First-principles data

At the DFT-r2SCAN level, Mg at the Σ5 (210)[001] symmetric tilt grain boundary in fcc Al (one solute atom per 0.89 nm²) (remark: this method missed its lab check) shows a segregation energy from a substitutional site in bulk Al (negative if bound) (most stable site) of -0.41 eV.